Computed values

[r²SCAN] Cs3K2AgSb2(11-20) surface (space group #166), 9.3-Å-thick slab: ⟨d_NN⟩ = 3.230 Å, extent of the slab's atomic coordinates along the surface normal = 6.615 Å, shortest interatomic contact = 2.686 Å
[r²SCAN] Pd8SbSe2 (space group C2/m), (100) surface, 20.9 Å film: ⟨d_NN⟩ = 2.582 Å, extent of the slab's atomic coordinates along the surface normal = 19.56 Å, shortest interatomic contact = 2.463 Å
[HSE] NaMg2AlSe4 (space group I-42m), (100) surface, 9.4 Å film: ⟨d_NN⟩ = 2.476 Å, extent of the slab's atomic coordinates along the surface normal = 9.211 Å, shortest interatomic contact = 2.331 Å
[r²SCAN] Y3Se2(10-11) surface (space group #167), 8.5-Å-thick slab: ⟨d_NN⟩ = 2.755 Å, extent of the slab's atomic coordinates along the surface normal = 7.350 Å, shortest interatomic contact = 2.709 Å
[GGA-PBEsol] EuGa4(100) surface (space group #139), 4.3-Å-thick slab: ⟨d_NN⟩ = 2.719 Å, extent of the slab's atomic coordinates along the surface normal = 2.585 Å, shortest interatomic contact = 2.599 Å
[r²SCAN] YSc2Ni3(110) surface (space group #123), 6.8-Å-thick slab: ⟨d_NN⟩ = 2.638 Å, extent of the slab's atomic coordinates along the surface normal = 4.993 Å, shortest interatomic contact = 2.515 Å
[HSE] BiNbO4(010) surface (space group #15), 5.6-Å-thick slab: ⟨d_NN⟩ = 1.905 Å, extent of the slab's atomic coordinates along the surface normal = 4.777 Å, shortest interatomic contact = 1.774 Å
[r²SCAN] LaAuAgGe2(100) surface (space group #119), 6.5-Å-thick slab: ⟨d_NN⟩ = 2.679 Å, extent of the slab's atomic coordinates along the surface normal = 4.930 Å, shortest interatomic contact = 2.467 Å